DFT results

HSE06 predicts that zinc-site mercury (14-fold site) in Cu4SnZn8 [C2/m] (1 out of 16) has an electronic DOS in a window of about ±0.4 eV centered on the Fermi energy of 0.248 states/eV per atom. PET-OMAD-S (machine-learned potential) gives the MoW5(100) surface [C2/m] (t_film = 18.9 Å) a surface energy γ of 4.29 J m⁻². r²SCAN predicts that CoFe4Ga2 [R-3m] (remark: doubtful) has a bulk modulus B of 148 GPa. PBEsol predicts that a neutral antimony monovacancy (site 4 of 4) in ordered In0.25Ga0.75Sb [P3m1] (32-atom simulation cell, with respect to the elemental phases) (remark: doubtful) has a formation enthalpy of 1.74 eV. r²SCAN gives the (10-10) surface of Sr6Pt2Pd [P-31m] (12.7 Å film) a surface energy γ of 0.65 J m⁻². WC gives ordered Sc2Te1.5Se1.5 [C2] (remark: doubtful: it includes the strain energy of another functional's geometry) a formation energy per atom of -1.40 eV atom⁻¹. vdW-DF-cx+U gives silicon-site rhodium in chalcopyrite P2SiZn [I-42d] (doped with 12.5% rhodium) (remark: doubtful: the moment doesn't fit the electron count, so bands are partly filled on this k-mesh) a M_tot per cell of 0.813 μ_B and a largest on-site spin moment of 0.243 μ_B. HSE06 gives BGaN2 [Amm2] (remark: doubtful: it includes the strain energy of another functional's geometry) a formation energy referenced to the P-6m2 phases of BN and GaN of 195.2 meV per atom. r²SCAN predicts that As2Ga4NSb [Fmm2] has an electron effective mass of 0.05 m_0. HSE06 predicts that the Cd5Te6Zn(10-10) surface [P31m] (t_film = 6.8 Å) has a theoretical electronic band gap of 2.56 eV. HSE06 predicts that Sb substituting for As (next to 1 As and 3 Re) in Re3As7 [Im-3m] (1 in 28) (remark: doubtful: it includes the strain energy of another functional's geometry) has a substitution energy of 0.57 eV. SOGGA gives the BaCa4Sr8(100) surface [I4/m] (t_film = 7.4 Å) an electronic DOS in a window of about ±0.2 eV centered on the Fermi energy of 1.387 states/eV per atom.